NiAlIn (space group F-43m)
functional: DFT-PBEsol
remark: doubtful
density of states within about 0.4 eV of the Fermi level: 0.399 states/eV per atom

CGe₂Pb₅ (space group I4̄2m)
functional: PBEsol+D3(BJ)
density of states within about 0.4 eV of the Fermi level: 0.284 states/eV per atom

SrAuAg (space group P1̄)
functional: DFT-PBEsol
density of states within about 0.4 eV of the Fermi level: 0.357 states/eV per atom

Hf₂TaZr₃N₆ (space group R32)
functional: DFT-HSE06
density of states within about 0.4 eV of the Fermi level: 0.241 states/eV per atom

Y₆Pd₂LiAg₃ (space group I4mm)
functional: r²SCAN+SOC
density of states within about 0.4 eV of the Fermi level: 0.686 states/eV per atom

Y₃InO (space group Pm3̄m)
functional: MS-B86bl
density of states within about 0.4 eV of the Fermi level: 0.650 states/eV per atom

ordered Sc₃Al₀.₅Ga₀.₅Si₂ (space group C2/m), (001) biaxial strain, ε = +0.8%
functional: DFT-HSE06
density of states within about 0.4 eV of the Fermi level: 0.409 states/eV per atom
energy relative to the unstrained cell: 1.887 meV/atom
mean in-plane stress, positive in tension: 1.978 GPa

ZrTa₅Al₃C₃ (space group Cm)
functional: rev-vdW-DF2
density of states within about 0.4 eV of the Fermi level: 0.300 states/eV per atom

Rh₅Co (space group P4/mmm)
functional: PBEsol+SOC
density of states within about 0.4 eV of the Fermi level: 1.387 states/eV per atom
largest spin moment on one atom: 1.515 μB
largest orbital moment on one atom, in size: 0.072 μB

Hf₃Rh₆Zn₂Ga (space group Immm)
functional: optB88-vdW
density of states within about 0.4 eV of the Fermi level: 0.372 states/eV per atom

CdTe₅ (space group P2/m)
functional: DFT-PBEsol
density of states within about 0.4 eV of the Fermi level: 0.462 states/eV per atom
highest zone-centre vibration of the computed cell: 133.4 cm⁻¹

Pt2SiGe3 (space group Pm)
functional: DFT-PBEsol
density of states within about 0.4 eV of the Fermi level: 0.358 states/eV per atom
shear modulus (Hill average): 59.81 GPa
Young's modulus (Hill average): 157.0 GPa
highest zone-centre vibration of the computed cell: 371.5 cm⁻¹
energy of mixing from PtGe2 and PtSi2 in the Pnnm structure: 0.404 meV/atom
Poisson's ratio (Hill average): 0.312

Zr₂VCrGe₂ (space group Immm)
functional: DFT-PBEsol
density of states within about 0.4 eV of the Fermi level: 0.547 states/eV per atom
spin polarisation near the Fermi level: 5.77 %
highest zone-centre vibration of the computed cell: 317.7 cm⁻¹
largest spin moment on one atom: 0.400 μB

Pb2Ge3Si3 (space group Amm2)
functional: DFT-PBEsol
density of states within about 0.4 eV of the Fermi level: 0.103 states/eV per atom
shear modulus (Hill average): 34.23 GPa
Young's modulus (Hill average): 85.80 GPa
highest zone-centre vibration of the computed cell: 344.6 cm⁻¹
Poisson's ratio (Hill average): 0.253
longitudinal speed of sound in a polycrystal: 4.218 km/s

Ta₃C₂S (space group P6₃/mmc), with the lattice vectors of Ta₃B₂S
functional: DFT-r2SCAN
density of states within about 0.4 eV of the Fermi level: 0.509 states/eV per atom

MgScCo₂Ni₂ (space group Imm2)
functional: DFT-PBEsol
density of states within about 0.4 eV of the Fermi level: 1.048 states/eV per atom
spin polarisation near the Fermi level: -34.77 %
shear modulus (Hill average): 75.20 GPa
Young's modulus (Hill average): 193.2 GPa
highest zone-centre vibration of the computed cell: 350.1 cm⁻¹
largest spin moment on one atom: 1.023 μB

ZrCo2Ge (space group Immm)
functional: DFT-r2SCAN
density of states within about 0.4 eV of the Fermi level: 0.221 states/eV per atom
spin polarisation near the Fermi level: 77.78 %
highest zone-centre vibration of the computed cell: 252.6 cm⁻¹
largest spin moment on one atom: 1.192 μB

Nb₄Rh₄BiSb₃ (space group P4̄3m)
functional: DFT-r2SCAN
density of states within about 0.4 eV of the Fermi level: 0.767 states/eV per atom
spin polarisation near the Fermi level: 56.81 %
highest zone-centre vibration of the computed cell: 223.8 cm⁻¹
largest spin moment on one atom: 1.008 μB
energy of mixing from NbRhSb and NbRhBi in the F-43m structure: -7.142 meV/atom

Au₃Sn₆BiSb₂ (space group C2/m), uniaxial strain ε = +1.5% along [001]
functional: DFT-r2SCAN
density of states within about 0.4 eV of the Fermi level: 0.442 states/eV per atom

Ca₂La₄Pd₅Pt (space group I4/mmm)
functional: r²SCAN+SOC
density of states within about 0.4 eV of the Fermi level: 0.552 states/eV per atom

TiSn₃Te₄S₄ (space group P2/m)
functional: DFT (LDA)
density of states within about 0.4 eV of the Fermi level: 0.445 states/eV per atom

Y3ScAg6 (space group Amm2)
functional: AM05
density of states within about 0.4 eV of the Fermi level: 0.696 states/eV per atom

ordered Ba₀.₅Sr₀.₅Bi₅ (space group C2/m), shear strain of +6.75% between the [010] and [100] directions
functional: vdW-DF2
density of states within about 0.4 eV of the Fermi level: 0.533 states/eV per atom

gold(II) fluoride (AuF₂) (space group Cmce)
functional: HSE06+D3(BJ)
density of states within about 0.4 eV of the Fermi level: 0.258 states/eV per atom

Fe₂CuAl₃ (space group P4/mmm)
functional: BEEF-vdW
density of states within about 0.4 eV of the Fermi level: 0.881 states/eV per atom
largest spin moment on one atom: 0.000 μB

hexagonal titanium diboride
functional: DFT-HSE06
density of states within about 0.4 eV of the Fermi level: 0.107 states/eV per atom

Ta₂RuAl₃ (space group P6₃/mmc)
functional: HSE12s+SOC
density of states within about 0.4 eV of the Fermi level: 0.498 states/eV per atom

Rh₂GaSi₂ (space group C2/m)
functional: DFT-r2SCAN
density of states within about 0.4 eV of the Fermi level: 0.240 states/eV per atom
highest zone-centre vibration of the computed cell: 399.1 cm⁻¹

AlB2-type ZrB2 (space group P6/mmm)
functional: HISS
density of states within about 0.4 eV of the Fermi level: 0.087 states/eV per atom

ordered Ba₀.₅Sr₀.₅Ca₂LaNi (space group I4/mmm)
functional: AM05
density of states within about 0.4 eV of the Fermi level: 0.894 states/eV per atom

Ta₄WCr (space group P4/mmm)
functional: DFT-PBEsol
density of states within about 0.4 eV of the Fermi level: 1.017 states/eV per atom

ordered Hf₀.₅Ti₀.₅N (space group R3̄m)
functional: DFT-HSE06
density of states within about 0.4 eV of the Fermi level: 0.316 states/eV per atom